Simulation summary

crystal & symmetry & functional & mass of sulfur liberated in step 1 relative to initial sample mass [%] \\
\hline
La$_{5}$AgS$_{8}$ & I-4 & r²SCAN & 1.5 \\
LiSbS & P4/nmm & r²SCAN & 10.0 \\